DFT results

Task: estimate the HSE06 on r²SCAN geometries result for an O atom (bonded to 2 In and 2 Zn; 1.74 Å from the defect) at interstitial H (charge +1; as a hydroxyl; nearest metals Zn at 2.3 Å, In at 2.6 Å, In at 2.7 Å, In at 2.7 Å and In at 2.8 Å) in amorphous In-Zn-O with In:Zn = 2:1 (remark: such values missed their lab check; a learned potential made the glass; the structure isn't a minimum in HSE06).
Answer: ¹⁷O QCC (C_Q) -3.32 MHz

Q: What does r2SCAN meta-GGA give for an O atom (bonded to 3 In and 1 Ga; 2.78 Å from the defect) at an O vacancy with one H 2.1 Å away (charge -1; as H on metal; the missing O was bonded to 2 In and 1 Ga; the metals nearest to the vacant site are Ga at 1.6 Å, In at 2.0 Å, In at 2.2 Å, In at 3.7 Å and Ga at 3.7 Å) in amorphous In-Ga-O with In:Ga = 1:1 (remark: such values missed their lab check; a learned potential made the glass; it may ionize in a larger cell; metals trap two of the electrons, and in HSE06 such forms are almost never as stable as charge +1; the sign means little, as η is near 1)?
A: The ¹⁷O QCC (C_Q) is 2.64 MHz and the asymmetry ηQ of the quadrupole coupling tensor is 0.97.

Task: estimate the HSE06 on r²SCAN geometries result for an O atom (bonded to 1 In, 1 Ga and 2 Zn; 3.83 Å from the defect) at an O vacancy with one H 2.1 Å away (charge -1; as H on metal; the missing O was bonded to 2 In, 1 Ga and 1 Zn; the metals nearest to the vacant site are In at 1.3 Å, In at 2.1 Å, Ga at 2.3 Å, Zn at 2.7 Å and Ga at 3.4 Å) in amorphous InGaZnO4 (cooled at 3 K/ps) (remark: such values missed their lab check; a learned potential made the glass; metals trap two of the electrons, and in HSE06 such forms are almost never as stable as charge +1).
Answer: ¹⁷O QCC (C_Q) -2.82 MHz

Task: estimate the HSE06 on r²SCAN geometries result for an O atom (neighbours Ga at 1.82 Å (which has 4 O), Ga at 1.93 Å (5 O), In at 2.09 Å (6 O); 2.7 Å from the defect) at an O vacancy holding one H (charge -1; as H on metal; the missing O was bonded to 1 In and 2 Ga; nearest metals Ga at 1.7 Å, Ga at 1.9 Å, In at 1.9 Å, In at 3.2 Å and In at 3.3 Å) in amorphous In-Ga-O with In:Ga = 2:1 (remark: such values missed their lab check; a learned potential made the glass; it may ionize in a larger cell; metals trap two of the electrons, and in HSE06 such forms are almost never as stable as charge +1).
Answer: ¹⁷O QCC (C_Q) 5.57 MHz and asymmetry ηQ of the quadrupole coupling tensor 0.17